Calculated properties

Crystal	Case	Theory	Remark	Stable charge state for E_F from E_V to E_C in GaAs [e]
near-interface Ga dangling bond (three As neighbours) with an extra Cl, HfO2 on GaAs(110)	depth 0.9 Å in GaAs, interface 2 = lower (110) GaAs face meeting HfO2	HSE	one site in one model; shallow levels aren't counted; a lower structure may be missing; the passivant also bonds to other atoms	0.00
interstitial O near the Al2O3/Ga-terminated GaAs(001) interface	1.4 Å into the amorphous Al2O3 from interface 2, the lower cation-terminated (001) face of GaAs against Al2O3, bonded to 1 Al + 1 O at charge 0, bonded to 1 Al + 1 Ga at charge -2	r²SCAN	one site in one model; shallow levels aren't counted	-2